First-principles data

* InGa3Se4 in Cm, sheet, 2 layers: r2SCAN+D3(BJ) (remark: doubtful) ionization energy 5.89 eV
* Ca2Cu2AsSb in P-6m2, (11-20) face, d_slab = 6.4 Å: r2SCAN conduction band minimum below the vacuum level 3.66 eV
* HfTa4Ti3Si4 in Amm2: BEEF-vdW cell volume per atom 16.2 Å3/atom
* RhGaSe3 in P21/m, two-dimensional crystal, 2 monolayers: r2SCAN+D3(BJ) ionization energy 5.74 eV
* Mn2As in F-43m, (110) face, d_slab = 3.9 Å: HISS mean density of states in a window of roughly ±0.2 eV centred on EF 0.209 states/eV per atom, near-EF spin polarization -38.20 %, largest local spin magnetic moment μ_spin 4.171 μ_B
* ZnSnF6 in R-3, (10-10) face, d_slab = 6.0 Å: BEEF-vdW ionization energy 9.02 eV
* MgCd2SSe2 in Cmc21, (010) face, d_slab = 3.6 Å: HISS conduction band minimum below the vacuum level 3.13 eV
* Zr3TiN4H4 in I4mm: MS0 (remark: doubtful: it includes the strain energy of another functional's geometry) energy relative to the composition-weighted average of ZrNH and TiNH in their P4/nmm forms 13.16 meV/atom
* Ti2Pd9Ge in P4/mmm, neutral Ge-on-Ti antisite, 48-atom cell, from the pure elements: PET-OMat-S (machine-learned potential) energy of formation 0.82 eV
* hexagonal ZrPt3, (0001) face, d_slab = 16.2 Å: SG4 (remark: doubtful: it includes the strain energy of another functional's geometry) E_surf 2.20 J/m^2
* Ti3Mo2Pt in P4/mmm, neutral hydrogen interstitial, supercell of 24 atoms: r2SCAN+D3(BJ)-ATM mean density of states in a window of roughly ±0.4 eV centred on EF 0.856 states/eV per atom
* Ta3Cu in Pm-3n, neutral Ta-on-Cu antisite, 32-atom cell: PBEsol mean density of states in a window of roughly ±0.4 eV centred on EF 0.983 states/eV per atom
* H2ZnSO5 in C2/c, neutral zinc-on-sulfur antisite, 36-atom host supercell, chemical potentials taken from the elemental phases: PET-OMat-S+D3(BJ) (machine-learned potential) energy of formation 9.40 eV
* Ti4GaC3 MAX phase, substitutional nitrogen on the carbon site (site 2 of 2), 16.7% N-doped: vdW-DF2 mean density of states in a window of roughly ±0.4 eV centred on EF 0.339 states/eV per atom
* Lu3In5 in Cmmm: r2SCAN cell volume per atom 24.2 Å3/atom
* Ga2Se2Te in I41md: DD-PBE0 theoretical VBM–CBM gap 2.61 eV
* V4Fe3Co in P4/mmm: r2SCAN (remark: doubtful) mean density of states in a window of roughly ±0.4 eV centred on EF 0.889 states/eV per atom, near-EF spin polarization 38.80 %, largest local spin magnetic moment μ_spin 2.337 μ_B
* Hf5Co2Au in I4/mcm, Cu substituting for Au, 1 in 4: MACE-MPA-0 (machine-learned potential) substitutional energy 1.06 eV
* RaAg2SiSe4 in I222: HSE06 theoretical lowest direct bandgap 1.769 eV
* Ti6TaAlC4 in P-6m2, neutral carbon-site vacancy (site 2 of 2), 48-atom host supercell, chemical potentials taken from the elemental phases: HSE06 (remark: doubtful: it includes the strain energy of another functional's geometry) energy of formation 2.25 eV
* Ta3RhPt2 in P4/mmm: PBEsol+DMFT largest persistent d-electron local moment in the paramagnet 0.055 μ_B, largest instantaneous d-electron local moment 1.263 μ_B, quasiparticle mass enhancement 1.011
* BaMnCO3F2 in P63/m, substitutional hydrogen on the oxygen site, 1 in every 18 substituted: HSE06 theoretical max. energy gap near EF 2.770 eV, theoretical energy gap between occupied and unoccupied states 2.387 eV, M_tot per cell 31 μ_B, largest local spin magnetic moment μ_spin 4.371 μ_B
* SrNiSi2 in R3m, (11-20) face, d_slab = 3.9 Å: HSE03 (remark: doubtful: it includes the strain energy of another functional's geometry) E_surf 0.96 J/m^2
* Y5GeTe4, (001) film, about 9 Å thick, with Lu for the outermost Y: HSE06 mean density of states in a window of roughly ±0.2 eV centred on EF 0.356 states/eV per atom
* La8As3P3N in R-3m, substitutional oxygen on the phosphorus site, 1 in every 6 substituted: PBEsol substitutional energy -1.92 eV
* LaIrGe in P63/mmc: PBEsol mean density of states in a window of roughly ±0.4 eV centred on EF 0.799 states/eV per atom
* Y6CSe3S2 in C2/m: OFR2 mean density of states in a window of roughly ±0.4 eV centred on EF 0.359 states/eV per atom
* In2Ga3AlAs6 in P2, neutral arsenic-site vacancy (next to 2 Ga and 2 In), 24-atom host supercell, chemical potentials taken from the elemental phases: PBEsol (remark: doubtful: it relaxed to a cell whose proportions differ from the given one's by over 8%) energy of formation 2.50 eV
* BaNiCu2 in R-3m, (11-20) face, d_slab = 4.2 Å: r2SCAN theoretical VBM–CBM gap 0.00 eV
* Y3AuAl3Ge2 in P31m, Hf substituting for Y, 1 in 9: optB88-vdW (remark: doubtful: it includes the strain energy of another functional's geometry) substitutional energy 1.29 eV
* PtCu2 in P-3m1, (11-20) face, d_slab = 8.0 Å: r2SCAN+SOC theoretical VBM–CBM gap 0.00 eV
* Zr3Co2Cu3 in P31m, neutral carbon interstitial, 24-atom host supercell, chemical potentials taken from the elemental phases: rev-vdW-DF2 (remark: doubtful: it includes the strain energy of another functional's geometry) energy of formation 0.48 eV